Simulation summary

We ran HSE06 ΔSCF on r²SCAN+rVV10 geometries on a C atom (in C5H5; bonded to H and 2 C, and to Si of the surface) of reacted MgCp2 (split into C5H5Mg (on O) and C5H5 (on Si)) on dried a-SiO₂ with strained, exposed Si atoms and 1.4 free OH groups per nm² (areal coverage of 0.69 per square nanometer) (remark: its lab check passed, but had no case like this; one small patch, and a learned potential made the glass; the surface is metastable, as it has a lower form; other products may be lower) and found that its carbon 1s ionisation energy referred to the adsorbate-free surface's vacuum level after calibration against a single measured line is 290.39 eV.